DFT results

Task: estimate the r²SCAN+rVV10 result for AlTlSe2 (space group No. 140).
Answer: magnetic moment 0.00 μB/atom

Q: What does r2SCAN give for CoFe3YLu (space group No. 186)?
A: The magnetic moment is 1.19 μB/atom.

Q: What does r2SCAN give for Os2ZrB (space group No. 221)?
A: The magnetic moment is 0.00 μB/atom.

Task: estimate the r2SCAN result for CdAgSi3As5 (space group No. 1).
Answer: magnetic moment 0.00 μB/atom

Task: estimate the r2SCAN result for TaNiPt (space group I4mm).
Answer: magnetic moment 0.00 μB/atom

Q: What does r2SCAN give for BiTlF4 (space group No. 2)?
A: The magnetic moment is 0.00 μB/atom.

Q: What does r²SCAN+U give for FeO2H (space group No. 6) (remark: the magnetic order is undecided)?
A: The magnetic moment is 0.00 μB/atom.

Q: What does r2SCAN give for ThFe4Al8 (space group I4/mmm)?
A: The magnetic moment is 0.00 μB/atom.